First-principles data

| crystal | space group | system | experiment | method | remark | calculated energy gap [eV] |
|---|---|---|---|---|---|---|
| tetragonal AlVZn2 | P4/mmm | - | - | HSE06 | - | 0.00 |
| ZrSi3C4 | Amm2 | - | - | GFN1-xTB (tight binding) | - | 1.22 |
| rhombohedral ordered TiPtGe0.5Si0.5 | R3m | -2.25% strain along the [0001] axis, no transverse cell relaxation | - | HSE06 | - | 1.60 |
| tetragonal ordered CdS0.6Te0.4 | I-4m2 | [001] axis strained uniaxially by -1.5% | CdS0.6Te0.4 (alloy): optical gap 1.54 eV (film, direct allowed transition, Tauc plot) | revPBE0 | - | 2.13 |
| monoclinic Si2TiV | P2/m | - | - | TM | - | 0.00 |
| hexagonal ordered In0.5Ga0.5S0.5Se0.5 | P6_3mc | under +2.25% shear between [1-100] and [0001] | - | HISS | - | 2.01 |
| cubic Cs2F6PbZn | Fm-3m | - | - | r²SCAN | - | 4.74 |
| monoclinic O5PbW | Cm | at the lattice parameters of SnWO5 | - | HSE06 | - | 2.56 |
| Cu5Ga | Cmmm | +2% biaxial strain in the (001) plane | - | rVV10 | - | 0.00 |
| AgCu | Pm-3m | on the lattice of PdCu | - | HSE12s | - | 0.00 |
| rhombohedral Co3Hf2Ir | R-3m | - | - | PBEsol | doubtful: it relaxed to a cell whose proportions differ from the given one's by over 8% | 0.00 |
| monoclinic F5GeIn | C2/c | - | - | r2SCAN+D3(BJ) | - | 3.86 |
| CsKBrI | R3m | +1% uniaxial strain along [0001] | - | r²SCAN | - | 4.36 |
| rhombohedral Al3Hf2W | R-3m | - | - | LDA | - | 0.00 |
| tetragonal CuHfTa | P4/nmm | - | - | HSE06 | - | 0.00 |
| monoclinic BaO6Sr2Zn3 | C2 | 3 GPa | - | r²SCAN | - | 2.87 |
| AgHg2AlTe4 | I-42m | at 1.5 GPa | - | GW (G0W0@r2SCAN) | - | 1.05 |
| LaAuO2 | R-3m | +0.5% biaxial strain in the (0001) plane | - | BLYP | - | 2.89 |
| rhombohedral Mg6O7Zn | R-3m | 8 GPa | - | HSE06 | - | 5.75 |
| Cd4TeSe3 | Pm-3m | - | - | HSEsol+SOC | - | 0.00 |
| orthorhombic MgO3Pd2 | Immm | - | - | HSE06 | - | 0.00 |
| CaCu4In | F-43m | -0.75% uniaxial strain along [001] | - | v2-sregTM | - | 0.00 |
| orthorhombic MgS4Sr | I222 | - | - | HSE06 | - | 2.68 |
| rhombohedral Al2BGa2P5 | R3m | at the lattice parameters of Ga2Al2BAs5 | - | HSE06 | - | 1.31 |